First-principles data

At the optB88-vdW//rev-vdW-DF2 level, the reaction SiCl2CH3* → SiClCH3* + Cl* on Si-terminated Mo3Si(110) (remark: the same calculation in rev-vdW-DF2 missed its lab check) shows an activation barrier from the adsorbed reactant of 0.29 eV.
According to RPBE, Mg in the symmetric tilt Σ3(112)/[1$\bar{1}$0] GB of fcc Al (one solute atom per 0.78 nm²) (remark: only its sign in r2SCAN was checked against measurements) has a Rice-Wang change in the work of separation per solute atom (negative if embrittling) (solute left where the cleavage finds it) of 0.01 eV.
According to LAK on r2SCAN geometries, an O atom (of a hydroxyl; neighbours Ga at 1.88 Å (which has 5 O), Ga at 2.08 Å (6 O); H at 0.968 Å; 0.97 Å from the defect) at interstitial H (charge -1; as a hydroxyl; nearest metals Ga at 2.4 Å, Ga at 2.4 Å, Ga at 2.8 Å, Ga at 3.2 Å and Ga at 3.4 Å) in amorphous Ga$_{2}$O$_{3}$ (a-Ga$_{2}$O$_{3}$) (remark: such values missed their lab check; a learned potential made the glass; metals trap two of the electrons, and in HSE06 such forms are almost never as stable as charge +1; includes a lasting rearrangement of the glass; the sign means little, as η is near 1) has a quadrupole coupling C_Q of ¹⁷O of -6.75 MHz and a field-gradient asymmetry η of 0.94.
At the HISS level, a vacancy on the Ga sublattice in CuAu-type In$_{0.5}$Ga$_{0.5}$As (net spin 0 μB at charge -1 and 1 μB at charge -2) (remark: the spin is unsure; may be a broken-symmetry spin state; such values missed their lab check) shows a relaxation energy (charge -2, from the geometry of charge -1) of 0.42 eV.
At the rev-vdW-DF2 level, CH2C adsorbed on Ru(10-15) (remark: this method missed its lab check) shows a formation energy (against CH4(g) and H2(g)) of 1.14 eV.
At the DFT-HSE06 level, interstitial F in amorphous Ga-Zn oxide (Ga:Zn = 2:1) (at a site where it rests at charge -1 as a fluoride ion, with F bonded to Ga at 1.96 Å, Zn at 1.99 Å, Fermi level at the conduction band minimum, against ½F2) (remark: a learned potential made the glass; not checked against measurements; one site in one model) shows a formation energy (charge -1) of -3.36 eV.
At the PBE0-D3(BJ) level, gaseous Si(NMe2)3(OiPr) shows a Si-N distance (centre to ligand) of 1.718 Å, a Si-O distance (centre to ligand) of 1.646 Å, an intrinsic atomic orbital charge on the central Si of 1.56 e and a Bader charge on the central Si of 3.18 e.
According to scalar-relativistic r2SCAN, an isolated pair of neutral Na and Mo atoms (lowest electronic state found, head-on collision, by centre-of-mass energy) (remark: not checked against measurements) has a distance of closest approach (at 1 eV) of 2.162 Å, a distance of closest approach (at 3 eV) of 1.901 Å, a distance of closest approach (at 10 eV) of 1.567 Å, a distance of closest approach (at 30 eV) of 1.267 Å, a distance of closest approach (at 100 eV) of 0.958 Å and a distance of closest approach (at 300 eV) of 0.700 Å.
At the LDA on r2SCAN geometries level, slip by 1/2[1-10] on (111) in CdTe in F-43m (in the shuffle set) (remark: not checked against measurements) shows a unstable stacking fault energy (also relaxed sideways) of 408 mJ/m².
According to r2SCAN-D4/SMD//B3LYP-D4, the aqueous cleavage of the In-P bond of InCl2(H2O)-PH2 (a cluster model of InP) by H3PO4 (3 further explicit waters, etchant at 1 mol/L, a path on which the metal first binds the new group) (remark: this method missed its lab check; includes the metal's uptake of water; the metal may hold too few waters) has a Gibbs energy of the reactant complex relative to the separated reactants (25 °C) of 11.1 kJ/mol, a Gibbs energy of the first transition state relative to the separated reactants (In-O forms, 25 °C) of 23.9 kJ/mol, a Gibbs energy of the first intermediate relative to the separated reactants (with the bond whole and a new group other than water on the metal, 25 °C) of -12.8 kJ/mol, a Gibbs energy of the second transition state relative to the separated reactants (2 H transfers, 25 °C) of 35.3 kJ/mol, a Gibbs energy of the second intermediate relative to the separated reactants (with the bond whole and a new group other than water on the metal, 25 °C) of -17.2 kJ/mol and a Gibbs energy of the third transition state relative to the separated reactants (In-P breaks, 25 °C) of 10.5 kJ/mol.
At the scalar-relativistic PBE0 level, a free pair of neutral rhenium and bismuth atoms (lowest electronic state found, relative to the separate atoms) (remark: not checked against measurements; lacks spin-orbit coupling, which matters here) shows an interaction energy (1.2 Å apart) of 154.7 eV, an interaction energy (1.3 Å apart) of 102.0 eV, an interaction energy (1.4 Å apart) of 67.87 eV, an interaction energy (1.5 Å apart) of 45.50 eV, an interaction energy (1.6 Å apart) of 29.68 eV and an interaction energy (1.8 Å apart) of 11.18 eV.
According to DFT-r2SCAN, an O atom (neighbours Ga at 1.80 Å (which has 4 O), Zn at 1.95 Å (5 O), Ga at 2.10 Å (6 O); 2.88 Å from the defect) at interstitial H (charge -1; as H on metal; nearest metals In at 1.9 Å, In at 2.0 Å, Ga at 2.8 Å, Ga at 3.0 Å and In at 3.5 Å) in amorphous In-Ga-Zn oxide (In:Ga:Zn = 3:2:1) (remark: such values missed their lab check; a learned potential made the glass; the structure isn't a minimum in HSE06; usually not the lowest form at this charge) has a quadrupole coupling C_Q of ¹⁷O of -3.62 MHz and a field-gradient asymmetry η of 0.71.
At the ωB97X-D3(BJ) level, an intermediate minimum on the potential energy surface for the gas-phase ligand exchange AlCl3 + Al(C2H5)3 → Al(C2H5)Cl2 + Al(C2H5)2Cl (singlet, with both the reactant and the product bonds) shows an entropy at 298 K and 1 bar relative to the separated reactants of -188.9 J/(mol K), a Al-Al distance (additional bond between the two reactants) of 2.79 Å, a Al-Al Mayer bond order (additional bond between the two reactants) of 0.15 and a total Hirshfeld charge on the first reactant's atoms of -0.12 e.
At the LAK on r2SCAN geometries level, an O atom (neighbours In at 2.12 Å (which has 6 O), In at 2.14 Å (3 O), Zn at 2.15 Å (4 O), In at 2.20 Å (5 O); 2.47 Å from the defect) at an O vacancy holding one H (charge 0; as H on metal; the missing O was bonded to 3 In; nearest metals In at 2.0 Å, In at 2.0 Å, In at 2.7 Å, In at 3.4 Å and In at 3.5 Å) in amorphous indium zinc oxide with an atomic In:Zn ratio of 2:1 (remark: a learned potential made the glass; it may ionize in a larger cell; this form is never the stable one in HSE06) shows a net s spin on the atom (in its PAW sphere) of 0.003 electrons and a net p spin on the atom (in its PAW sphere) of 0.042 electrons.
At the r2SCAN+rVV10 level, rock salt Al0.67Sc0.33N with Si on 12.5% of the cation sites and compensating vacancies on 4.17% of the cation sites (stress-free, one quasi-random Al24Sc16Si6N48 cell) (remark: not checked against measurements) shows a lattice constant a of 4.199 Å.
According to HSE06 on r2SCAN+rVV10 geometries, Ruddlesden-Popper Sr$_{3}$Ti$_{2}$O$_{7}$ with 2 La_Sr + 2 Sc_Ti in a supercell of 2 formula units (lowest arrangement found, stress-free, space group P-1) (remark: not checked against measurements) has a calculated band gap of 4.6 eV.